Calculated properties

Crystal & Space group & System & experiment & Method & Result \\
\hline
PtSb$_2$ (platinum diantimonide) & P$\bar{3}$m1 & - & PtSb2 (Pa-3): density 10.964 g/cm³ (300 K) & PBE & lattice constant a 4.029 Å; lattice constant c 5.261 Å; density 9.850 g/cm³; mean distance to the nearest neighbour 2.705 Å; shortest distance between two atoms 2.705 Å \\
Mo2WAl & Imm2 & - & - & r2SCAN & density of states within about 0.4 eV of the Fermi level 0.650 states/eV per atom; energy of mixing from Mo3Al and W3Al in the Immm structure -7.525 meV/atom \\
orthorhombic bismuth fluoride (001) & - & 7.6 Å slab & - & PBE & ionization energy 7.71 eV \\
PdNiGe2 & Pmn21 & (100) surface, 7.1 Å film & - & PBE & density of states within about 0.4 eV of the Fermi level 0.496 states/eV per atom \\
BiC$_2$V & P6$_3$mc & - & - & LDA & calculated band gap 0.00 eV \\
rutile germanium oxide (100) & - & 13.3 Å slab & - & rigid-ion Morse (force field) & surface energy 2.10 J/m2 \\
ordered Ga$_{0.2}$Al$_{0.8}$P & Imm2 & - & - & PBE+D3(BJ) & hole mass (harmonic mean over directions) 0.321 m_e \\
CrB-type molybdenum monoboride (001) & - & 10.7 Å slab & - & WC & work function 4.37 eV \\